Computed values

DFT-r2SCAN gives Pb4GeSn3 (Cm) a mean atomic volume of 36.9 Å³ per atom.
DFT-r2SCAN predicts that GeSn2 (P3m1, No. 156) (uniaxial [0001] strain of +3%) has a softest optical mode frequency at q = 0 (negative if unstable) of 27.03 cm⁻¹.